DFT results

TiMoSeTe3 (P3m1), ε = -4.5% along [11-20], all other strain components zero by rev-vdW-DF2 → uniaxial stress (+ tensile, − compressive) -3.755 GPa